We ran DFT (r2SCAN) on Cu3LaCa (space group Cmcm) and found that its absolute value of the nuclear quadrupole coupling constant of lanthanum is 9.93 MHz and its frequency of the uppermost La NQR line is 2.11 MHz. We ran DFT (r2SCAN) on AlTi2C (space group R3m) and found that its avg. Im ε_inter for λ from 800 to 2500 nm is 29.